Simulation summary

When tetragonal ordered Sn₀.₃₇₅Ge₀.₆₂₅S₀.₂₅Se₀.₅Te₀.₂₅ (I4mm) is calculated with PBEsol, the mean atomic volume is 24.4 Å3/atom.
We ran HSE06 on SiGe (Pnnm) and found that its mean atomic volume is 21.3 Å3/atom.